Calculations on the reaction Si-CH3 + H2O → Si-OH + CH4 of one molecule with one Si-CH3 bond in amorphous SiCN:H with a hydrogen content of 39 at.% (simulation cell Si36N22C28H54) (at one 1.85 Å bond picked for a low product, with the attacked Si bonded to 2 N and 2 C, and the leaving C to 3 H and 1 Si at angles of 108°, 110° and 114° to the bond, with the molecule beside it, before it reacts) with r2SCAN+rVV10 (remark: the glass is a bond-switching model) yield a net Bader charge of the silicon atom under attack of 2.96 e, a Bader charge on the leaving C atom of -0.70 e, a Bader effective charge of the O atom originating from the molecule of -1.26 e and a transferred-H Bader charge of 0.61 e.

Calculations on the reaction Si-O + HF → Si-F + H-O of one molecule with one Si-O bond in organosilicate glass (SiCOH) with CH3/Si = 2/3 (Si27C18O45H54 model) (single typical site, bond length 1.61 Å, target Si coordination: 4 O, leaving O coordination: 2 Si, bond angle at O: 145°, molecule alongside but not yet reacted) with r2SCAN+rVV10 (remark: the glass is a bond-switching model) yield a net Bader charge of the silicon atom under attack of 3.28 e, a Bader charge on the leaving O atom of -1.64 e, a Bader effective charge of the F atom originating from the molecule of -0.80 e and a transferred-H Bader charge of 0.76 e.